DFT results

| crystal | space group | theory | remark | ΔE_f [eV per atom] |
|---|---|---|---|---|
| FrPbCO3F | P-6m2, hexagonal | r²SCAN | - | -1.91 |
| BaCaFeN2 | C2/m, monoclinic | HSE06 | not the ground state; doubtful: it includes the strain energy of another functional's geometry | -0.54 |
| ScTiPt | P-62m | SevenNet-l3i5 (machine-learned potential) | - | -0.88 |
| Ca2Au4AgGa3 | P-4m2 | HSE06 | doubtful: it includes the strain energy of another functional's geometry | -0.49 |
| Ru4SbAs3S4 | P1 | r²SCAN | - | -0.55 |
| AgAl3As2Se2 | P-4m2, tetragonal | LDA | - | -0.53 |
| Y2GeO5 | C2/c, monoclinic | HSE06 | doubtful: it includes the strain energy of another functional's geometry | -3.12 |
| VWPd4 | P4/mmm | PET-OMat-S (machine-learned potential) | - | -0.16 |
| Fe3Ga2 | R-3m, rhombohedral | MACE-MPA-0 (machine-learned potential) | - | -0.12 |
| Zn2In4Se7S | Pm, monoclinic | r2SCAN+D3(BJ) | doubtful: it includes the strain energy of another functional's geometry | -0.68 |
| CsKLi2TiSe4 | P2, monoclinic | HSE06 | - | -1.43 |
| CePdP | P63/mmc, hexagonal | HSE06 | doubtful: it includes the strain energy of another functional's geometry | -1.73 |
| Rb2ZnGe | Cmcm, orthorhombic | PET-OMAD-S+D3(BJ) (machine-learned potential) | - | -0.11 |
| Ba4CaAg | P4/mmm | HSE06 | doubtful: it includes the strain energy of another functional's geometry | -0.05 |
| Sr4CuAg3Zn2 | Cm | MACE-MPA-0 (machine-learned potential) | - | -0.23 |
| Pd8SbSe2 | C2/m, monoclinic | r²SCAN | - | -0.27 |
| SnGe6S5Te2 | Imm2, orthorhombic | BLYP | doubtful: it includes the strain energy of another functional's geometry | -0.15 |
| CoPt3Ni2 | C2/m, monoclinic | SevenNet-l3i5 (machine-learned potential) | - | -0.06 |
| Sc2Ir6B | Fm-3m, cubic | optB88-vdW | doubtful: it includes the strain energy of another functional's geometry | -0.77 |
| Li3NbO4 | I-43m | optPBE-vdW | - | -2.67 |
| Y7Pd2Se2 | Imm2, orthorhombic | r²SCAN | - | -1.09 |
| Ta4NbV2 | P21/m, monoclinic | PET-OMat-S (machine-learned potential) | - | 0.04 |
| ScHf2N3 | P-3m1, trigonal | PET-OMat-S (machine-learned potential) | - | -1.92 |
| ScNb2Rh9 | P4/mmm, tetragonal | HSE06 | - | -0.74 |